Calculated properties

rev-vdW-DF2 run on the reaction CHC* → C2* + H* on Ir(111) finished: C-H distance in the transition state (breaking bond) = 1.53 Å, magnitude of the transition state's imaginary frequency (rigid slab) = 1081 cm-1, net Bader charge on the adsorbate in the transition state = -0.62 e, zero-point correction to the forward barrier = -0.16 eV
r²SCAN run on amorphous In-Zn-O with In:Zn = 5:1, O atom (bonded to 4 In; 3.78 Å from the defect) at interstitial H (charge -1; as a hydroxyl; nearest metals Zn at 2.5 Å, In at 2.6 Å, In at 2.8 Å, In at 2.9 Å and In at 2.9 Å) (remark: such values missed their lab check; a learned potential made the glass; it may ionize in a larger cell; metals trap two of the electrons, and in HSE06 such forms are almost never as stable as charge +1; includes a lasting rearrangement of the glass) finished: quadrupole coupling C_Q of ¹⁷O = 2.90 MHz, field-gradient asymmetry η = 0.06
HSE06 on r2SCAN geometries run on amorphous InGaZnO4 of low density (4.75 g/cm³), O atom (bonded to 1 In, 1 Ga and 1 Zn; 2.73 Å from the defect) at an O vacancy (charge +2; the missing O was bonded to 2 In, 1 Ga and 1 Zn; nearest metals Ga at 2.1 Å, In at 2.2 Å, In at 2.7 Å, Zn at 2.9 Å and Ga at 3.1 Å) (remark: such values missed their lab check; a learned potential made the glass; includes a lasting rearrangement of the glass) finished: quadrupole coupling C_Q of ¹⁷O = 5.42 MHz
scalar-relativistic CCSD(T) run on single gas-phase pair of neutral V and Mn atoms, lowest electronic state found, head-on collision, by centre-of-mass energy (remark: not checked against measurements) finished: distance of closest approach (at 30 eV) = 1.075 Å, distance of closest approach (at 100 eV) = 0.872 Å, distance of closest approach (at 300 eV) = 0.687 Å, distance of closest approach (at 1000 eV) = 0.507 Å, distance of closest approach (at 3000 eV) = 0.3415 Å
r2SCAN ΔSCF run on amorphous In-Zn-O with In:Zn = 2:1, In atom (neighbours O at 2.10, 2.14, 2.18, 2.30 and 2.50 Å; H at 1.83 Å; nearest metal In at 3.17 Å; 1.83 Å from the defect) at an O vacancy holding two H (charge +2; as one H on metal and a hydroxyl; the missing O was bonded to 4 In; nearest metals In at 2.1 Å, In at 2.2 Å, In at 2.7 Å, In at 3.1 Å and In at 3.5 Å) (remark: not checked against measurements; a learned potential made the glass; without the cell's charged background, about 0.2 eV higher per unit of positive charge) finished: core-level In 3d binding-energy shift (relative to its element's mean in the defect-free film) = 0.03 eV
LAK run on Ni2HfSb (nickel hafnium antimonide) (P63/mmc, No. 194), r2SCAN structure finished: product ρλ of resistivity and mean free path (constant mean free path, along a) = 12.3 ×10⁻¹⁶ Ω m², product ρλ of resistivity and mean free path (constant mean free path, along c) = 33.3 ×10⁻¹⁶ Ω m², product ρλ of resistivity and mean free path (constant mean free path, from the conductivity's mean over directions) = 15.5 ×10⁻¹⁶ Ω m²
r2SCAN with half a core hole run on amorphous In-Ga-Zn oxide (In:Ga:Zn = 1:3:6), O atom (neighbours Ga at 1.87 Å (which has 4 O), Zn at 1.95 Å (4 O), Zn at 2.10 Å (4 O), Zn at 2.11 Å (4 O)), defect-free, quenched sample 4, 1 eV broadening, energy scale calibrated to ZnO's measured peak (remark: not checked against measurements; a learned potential made the glass) finished: peak cross-section of the O K-edge absorption (1st of 3 peaks) = 1.35 Mb, peak cross-section of the O K-edge absorption (2nd of 3 peaks) = 1.01 Mb, peak cross-section of the O K-edge absorption (3rd of 3 peaks) = 0.50 Mb
LDA on r2SCAN+rVV10 geometries run on a free-standing (100) film of 5 cation layers cut from non-polar orthorhombic (Pbcn) HfO2, indexed on a 4.9 × 5.7 × 5.2 Å cell, bare (remark: not checked against measurements) finished: surface energy (mean of both faces) = 2.1 J/m², energy relative to the bulk monoclinic (P21/c) phase = 973.1 meV per cation, energy of the crystal that it was cut from relative to the bulk monoclinic (P21/c) phase = 184.9 meV per cation, magnitude of the difference between its faces' vacuum levels = 0.00 eV